First-principles data

At the DFT-r2SCAN level, a two-dimensional (2D) nanosheet of HfSeTe (+1.2% biaxial strain in its plane) shows a VBM depth below vacuum of 5.0 eV. At the RPBE level, a two-dimensional (2D) nanosheet of Ti2N2FBr (+1.5% biaxial strain in its plane) (remark: doubtful) shows a VBM depth below vacuum of 6.4 eV. At the DFT (LDA) level, a two-dimensional (2D) nanosheet of In6Se5S (+1.2% biaxial strain in its plane) shows a VBM depth below vacuum of 6.2 eV. At the DFT-r2SCAN level, a two-dimensional (2D) nanosheet of WO2 (tungsten dioxide) shows a VBM depth below vacuum of 6.6 eV. At the LDA+U level, a two-dimensional (2D) nanosheet of MoCrO6 (+1% biaxial strain in its plane) (remark: doubtful) shows a VBM depth below vacuum of 8.8 eV. At the HSE06@PBE level, a sheet of WMoTe4 (+1.2% biaxial strain in its plane) shows a VBM depth below vacuum of 4.9 eV. At the WC level, a two-dimensional (2D) nanosheet of Sb2SeTe2 (remark: doubtful) shows a VBM depth below vacuum of 4.9 eV. At the DFT-PBEsol level, a two-dimensional (2D) nanosheet of Zn2PCl (remark: doubtful) shows a VBM depth below vacuum of 4.2 eV. At the DFT-PBE level, a sheet of CrBr3 (+0.5% biaxial strain in its plane) shows a VBM depth below vacuum of 6.3 eV. According to DFT-PBE, a two-dimensional (2D) nanosheet of WSSe (remark: doubtful) has a VBM depth below vacuum of 5.8 eV. At the DFT-HSE06 level, a two-dimensional (2D) nanosheet of MoSSe (+2% uniaxial strain in its plane, at right angles to a shortest lattice vector) (remark: doubtful) shows a VBM depth below vacuum of 6.4 eV. According to DFT-HSE06, a two-dimensional (2D) nanosheet of Sc2Se2Te (remark: doubtful) has a VBM depth below vacuum of 5.8 eV. At the PBEsol+SOC level, a two-dimensional (2D) nanosheet of AlBP2 shows a VBM depth below vacuum of 5.3 eV. At the rev-vdW-DF2 level, a two-dimensional (2D) nanosheet of ZrHf2S6 (-2% biaxial strain in its plane) shows a VBM depth below vacuum of 6.4 eV. According to DFT-PBEsol, a two-dimensional (2D) nanosheet of InCl3 (indium(III) chloride) has a VBM depth below vacuum of 8.1 eV. According to HSE06@PBE, a two-dimensional (2D) nanosheet of InSe (indium monoselenide) has a VBM depth below vacuum of 6.4 eV.